DFT results

PtCaSb (F-43m) | r²SCAN+rVV10 | mean surface energy of the equilibrium shape 0.853 J/m² | flatness of the equilibrium shape 1 | elongation of the equilibrium shape 1 | sphericity of the equilibrium shape 0.93 | formation energy of a 5 nm particle -0.772 eV per atom